Calculated properties

Compound & Symmetry & Case & Theory & Shear modulus [GPa] & Young's modulus [GPa] \\
\hline
LiBO2 & I-42d & - & DFT (r2SCAN) & 121 & 293 \\
orthorhombic CoNiSi & Pnma & - & DFT (r2SCAN) & 91.7 & 240 \\
trigonal EuZn2P2 & P-3m1 & - & DFT (r2SCAN) & 46.9 & 116 \\
cubic BaPdH3 & Pm-3m & - & DFT (r2SCAN) & 32 & 85 \\
orthorhombic Sc2Ni2Ga & Immm & - & DFT (r2SCAN) & 43 & 115 \\
tetragonal NbGaSb & P4/nmm & - & DFT (r2SCAN) & 84 & 207 \\
tetragonal TaNb2Au2 & I4/mmm & no spin & DFT (r2SCAN) & 66 & 177 \\
hexagonal Ni6GaGe2 & P-62m & - & DFT (r2SCAN) & 68.5 & 183 \\
MAX-phase Ti2GeC & - & - & DFT (r2SCAN) & 114 & 279 \\
Y6CoTe2 & Amm2 & no spin & DFT (r2SCAN) & 35 & 87 \\
cubic LiAsF6 & Fm-3m & - & DFT (PBE) & 14 & 35 \\
PbNiO3 & R3c & - & DFT (PBE) & 50 & 132 \\
HgAuI3 & Cc & no spin & r²SCAN+rVV10 & 4 & 12 \\
orthorhombic VCrB2 & Amm2 & - & DFT (r2SCAN) & 237 & 564 \\
orthorhombic CoAsS & Pmn21 & - & DFT (r2SCAN) & 110 & 263 \\
cubic Li3TaSe4 & P-43m & - & DFT (PBE) & 5.8 & 15 \\
rhombohedral SrIrO3 & R-3c & - & DFT (r2SCAN) & 63.9 & 172 \\
monoclinic CoPtO4 & P21/c & - & DFT (r2SCAN) & 158 & 402 \\
orthorhombic Er2Ir5B4 & Fmmm & - & DFT (PBE) & 111 & 285 \\
cubic ScPdPtGa & F-43m & - & DFT (PBE) & 23.5 & 67 \\
monoclinic BiRuSe & P21/c & - & DFT (r2SCAN) & 74 & 184 \\
monoclinic Ca3Ga2P4 & C2/c & - & DFT (r2SCAN) & 37 & 92 \\
rhombohedral Tl3SbSe3 & R3m & - & r²SCAN+rVV10 & 9.2 & 24.4 \\
tetragonal FeBeSi & I4mm & - & DFT (r2SCAN) & 190 & 440 \\